According to r2SCAN+rVV10, polar orthorhombic (Pca21) HfO2 with Sr on 3.12% of the cation sites and compensating vacancies on 1.56% of the O sites ((111) film at +2% biaxial strain, one quasi-random Hf31SrO63 cell) has a V/N_cation of 34.13 Å3, an average polar anion displacement relative to the fluorite structure of 0.261 Å and a mean biaxial stress (tension positive) of 6.6 GPa. At the r2SCAN+rVV10 level, Ca and Sn co-doped wurtzite AlN (12.5% and 12.5% of cation sites, respectively) (σ = 0, single SQS configuration, Al₃₆Ca₆Sn₆N₄₈) shows a V/N_cation of 23.35 Å3, a ratio of lattice constants c/a of 1.590 and a mean wurtzite internal parameter u of 0.3840.